| Formula | Space group | System | Functional | Energy relative to the unstrained structure [meV atom⁻¹] | Mean in-plane stress σ_∥ (positive = tensile) [GPa] |
|---|---|---|---|---|---|
| monoclinic Cu4Cd2Ge2SeSTe6 | #8 | (001) plane strained biaxially by +3%, remaining dimensions unchanged | PBEsol | 17.37 | 3.415 |